Simulation summary

amorphous InGaZnO_x (In/Ga/Zn molar ratio 10/1/1), In atom (bonded to 6 O; 3.60 Å from the defect) at an O vacancy (charge +2; the missing O was bonded to 4 In; nearest metals In at 2.3 Å, In at 2.5 Å, In at 2.5 Å, In at 3.1 Å and In at 3.6 Å); DFT (r2SCAN) (remark: not checked against measurements; a learned potential made the glass; without the cell's charged background, about 0.2 eV higher per unit of positive charge; with the core hole its sign may differ); ΔE_B(In 1s, initial state) with respect to the pristine-film In average: -0.14 eV; ΔE_B(In 1s, initial state) with respect to the same site in the defect-free cell: 0.14 eV
amorphous InGaZnO_x (In/Ga/Zn molar ratio 3/1/2), In atom (bonded to 6 O; 2.61 Å from the defect) at interstitial H (charge -1; as a hydroxyl; nearest metals Ga at 2.3 Å, In at 2.6 Å, In at 2.8 Å, In at 2.8 Å and Ga at 3.0 Å); DFT (r2SCAN) (remark: not checked against measurements; a learned potential made the glass; it may ionize in a larger cell; metals trap two of the electrons, and in HSE06 such forms are almost never as stable as charge +1; without the cell's charged background, about 0.2 eV higher per unit of positive charge; with the core hole its sign may differ); ΔE_B(In 1s, initial state) with respect to the pristine-film In average: 0.08 eV; ΔE_B(In 1s, initial state) with respect to the same site in the defect-free cell: -0.02 eV
a-InGaO (In:Ga = 2:1), In atom (bonded to 6 O; 3.94 Å from the defect) at two interstitial H from a split H2 (charge 0; as one H on metal and a hydroxyl; the metals nearest to either H are In at 1.8 Å, Ga at 2.6 Å, In at 2.7 Å, In at 2.7 Å and In at 2.8 Å); DFT (r2SCAN) (remark: not checked against measurements; a learned potential made the glass; with the core hole its sign may differ); ΔE_B(In 1s, initial state) with respect to the pristine-film In average: 0.08 eV; ΔE_B(In 1s, initial state) with respect to the same site in the defect-free cell: 0.18 eV
amorphous In2O3, In atom (bonded to 5 O and 1 H; to 5 O without the defect; 1.98 Å from the defect) at an O vacancy holding one H (charge +1; as H on metal; the missing O was bonded to 4 In; nearest metals In at 2.3 Å, In at 2.4 Å, In at 2.5 Å, In at 2.6 Å and In at 3.5 Å); DFT (r2SCAN) (remark: not checked against measurements; a learned potential made the glass; without the cell's charged background, about 0.2 eV higher per unit of positive charge; with the core hole its sign may differ); ΔE_B(In 1s, initial state) with respect to the pristine-film In average: 0.16 eV; ΔE_B(In 1s, initial state) with respect to the same site in the defect-free cell: 0.28 eV